{"compound": "K3Ta2AsO9", "space_group": "P-3m1", "method": "GGA-PBEsol", "remark": "without LO-TO splitting", "highest zone-center phonon frequency [cm⁻¹]": 891}
{"compound": "Ru₅Cu", "space_group": "P6̄2m, no. 189", "method": "PET-MAD-S 1.6 (machine-learned potential)", "volume [Å³ per atom]": 13.2}
{"compound": "Rh₃Zn", "space_group": "P4/mmm, no. 123", "method": "HSE12", "volume [Å³ per atom]": 13.5}
{"compound": "AgBiOSe", "space_group": "P4/nmm, no. 129", "system": "-1.5% biaxial strain in the (110) plane", "method": "r²SCAN", "remark": "without LO-TO splitting", "highest zone-center phonon frequency [cm⁻¹]": 417}
{"compound": "Cu3TiS2Te2", "space_group": "Cmm2", "method": "r²SCAN", "formation energy [eV per atom]": -0.59}
{"compound": "delafossite silver aluminium oxide", "space_group": "R3̄m, no. 166", "method": "r²SCAN", "lowest optical phonon at the zone centre (negative if imaginary) [cm⁻¹]": 95.73, "mean lattice thermal conductivity at 300 K [W/(m K)]": 43.82, "lattice thermal conductivity across the c axis at 300 K [W/(m K)]": 46.11, "lattice thermal conductivity along the c axis at 300 K [W/(m K)]": 39.24, "mean lattice thermal conductivity at 300 K with a single isotope of each element [W/(m K)]": 44.34}
{"compound": "Ru₄NiPd₃P₄", "space_group": "P4̄3m, no. 215", "method": "GGA-PBEsol", "shear modulus (Hill average) [GPa]": 92.21, "Young's modulus (Hill average) [GPa]": 244.9, "highest zone-centre vibration of the computed cell [cm⁻¹]": 425.5, "energy of mixing from RuPdP and RuNiP in the F-43m structure [meV/atom]": 11.57, "Poisson's ratio (Hill average)": 0.328, "longitudinal speed of sound in a polycrystal [km/s]": 6.285}
{"compound": "Na₂CaCl₄", "space_group": "Cmmm, no. 65", "method": "DFT-LDA", "mean electron effective mass [electron masses]": 0.41}
{"compound": "Ta2AlC MAX phase", "space_group": "P63/mmc", "system": "+2.4% biaxial strain in the (10-10) plane, other dimensions held", "method": "SCAN+rVV10", "density of states within about 0.2 eV of the Fermi level [states/eV per atom]": 0.336, "energy relative to the unstrained cell [meV/atom]": 23.66, "mean in-plane stress, positive in tension [GPa]": 10.43}
{"compound": "Au₂BrI", "space_group": "P4₂cm, no. 101", "method": "LC-ωPBE", "theoretical smallest direct gap [eV]": 7.072}
{"compound": "HfMo₂O", "space_group": "Cmmm, no. 65", "method": "PBEsol+DMFT", "largest lasting moment of a d shell in the paramagnet [μB]": 0.122, "largest instantaneous moment of a d shell [μB]": 1.729, "mass enhancement of the quasiparticles": 1.111}
{"compound": "In₃GaSe₂S₂", "space_group": "R3m, no. 160", "system": "+2% biaxial strain in the (0001) plane", "method": "rVV10", "remark": "without LO-TO splitting", "highest zone-center phonon frequency [cm⁻¹]": 257}
{"compound": "TiTaV₂Ge₂", "space_group": "P4mm, no. 99", "method": "GGA-PBEsol", "resistivity at 300 K [μΩ cm]": 24.0}
{"compound": "Pb₂GeSi₇", "space_group": "R3m, no. 160", "method": "GGA-PBEsol", "formation energy [eV per atom]": 0.27}
{"compound": "NiPd2Zn", "space_group": "Fm-3m", "system": "on the lattice of NiAu2Zn", "method": "HISS", "theoretical band gap [eV]": 0.00}
{"compound": "RbRhTe₂", "space_group": "R3m, no. 160", "method": "GGA-PBEsol", "bulk modulus [GPa]": 45}
{"compound": "Fe₄HfSi₃", "space_group": "P4/mmm, no. 123", "system": "-3% biaxial strain in the (001) plane, other dimensions held", "method": "HSE", "remark": "without LO-TO splitting", "highest zone-center phonon frequency [cm⁻¹]": 496}
{"compound": "KRbAsOF₅", "space_group": "Imm2, no. 44", "method": "r²SCAN", "formation energy [eV per atom]": -2.54}
{"compound": "YPt2Li", "space_group": "I4/mmm", "system": "on the lattice of YPt2Cu", "method": "M06-SX", "density of states within about 0.2 eV of the Fermi level [states/eV per atom]": 0.314, "mean Fermi velocity [10⁵ m/s]": 7.745}
{"compound": "TiV₂", "space_group": "Fd3̄m, no. 227", "method": "rMS-RPBEl", "density of states within about 0.2 eV of the Fermi level [states/eV per atom]": 2.768}
{"compound": "Mg₆CdO₇", "space_group": "I4/mmm, no. 139", "method": "r²SCAN", "theoretical smallest direct gap [eV]": 3.722}
{"compound": "Ru₃Al₅", "space_group": "P4mm, no. 99", "method": "MS-B86bl", "theoretical band gap [eV]": 0.00}
{"compound": "wolframite-type gallium orthotantalate", "system": "+0.5% uniaxial strain along [100]", "method": "HSE", "theoretical smallest direct gap [eV]": 5.378}
{"compound": "RbCrS₂", "space_group": "R3m, no. 160", "method": "revTPSS", "hole mass (harmonic mean over directions) [m_e]": 1.976, "largest spin moment on one atom [μB]": 2.999}
{"compound": "CaGeAs₂O₈", "space_group": "C2/m, no. 12", "method": "r2SCAN+D3(BJ)", "lowest optical phonon at the zone centre (negative if imaginary) [cm⁻¹]": -29.51, "mean electronic relative permittivity": 3.222, "long-wavelength refractive index (mean over directions)": 1.795}
{"compound": "InAl₂BN₄", "space_group": "P4̄2m, no. 111", "system": "at 5 GPa", "method": "DFT-LDA", "theoretical smallest direct gap [eV]": 2.197}
{"compound": "MoIr", "space_group": "Cmmm, no. 65", "method": "HSE", "formation energy [eV per atom]": -0.22}
{"compound": "BaZnO₂ (barium zinc oxide)", "space_group": "P3₁21, no. 152", "method": "r2SCAN+D3(BJ)", "formation energy [eV per atom]": -2.29}
{"compound": "Zr₆CSb", "space_group": "R3̄, no. 148", "method": "HSE", "theoretical band gap [eV]": 0.00}
{"compound": "HfZr2SiO8", "space_group": "I-42m", "method": "r2SCAN+D3(BJ)", "mean electronic relative permittivity": 4.526, "long-wavelength refractive index (mean over directions)": 2.127, "birefringence (extraordinary less ordinary index)": -0.076}
{"compound": "Rb₃AlGa₂Bi₃H₃", "space_group": "R3, no. 146", "method": "HSE", "volume [Å³ per atom]": 28.2}
{"compound": "Fe₄Al₃", "space_group": "I4/mmm, no. 139", "system": "+4.5% uniaxial strain along [001]", "method": "HSE", "theoretical band gap [eV]": 0.00}